Computed values

- YTi6Sn4 [R-3m]: r2SCAN mean density of states in a window of roughly ±0.4 eV centred on EF 1.135 states/eV per atom
- rhombohedral perovskite lanthanum aluminum oxide, La-site Ti (TiLa), 1 in 8: r²SCAN+D3(BJ) (remark: doubtful: the run may have ended in a false, metastable or unconverged electronic or spin state) maximum local spin moment 0.822 Bohr magnetons
- La2PdSi3 [Fmmm], Ba substituting for La (next to 4 Pd and 8 Si), 1 in 8: SCAN+rVV10 mean density of states in a window of roughly ±0.4 eV centred on EF 0.417 states/eV per atom
- tetragonal Na3TaS4 (sodium tetrathiotantalate) [I-42m]: LDA calculated max. energy gap near EF 2.596 eV, calculated highest occupied to lowest unoccupied eigenvalue gap 2.596 eV
- tetragonal Y5AuTe4 [I4/m]: r2SCAN volume 29 A^3/atom
- monoclinic Sr2In2Al [C2/m], neutral interstitial Sr (Sr_i), 30-atom cell, from the pure elements: r2SCAN E_f 1.4 eV
- Y5InAl4 [P4/mmm], (110) surface, 5.1 Å film: LDA mean density of states in a window of roughly ±0.2 eV centred on EF 0.780 states/eV per atom
- tetragonal CaScSe2 [P4/nmm], neutral Sc on the Se site (ScSe) (next to 1 Ca and 5 Sc), 32-atom cell: WC mean density of states in a window of roughly ±0.4 eV centred on EF 0.498 states/eV per atom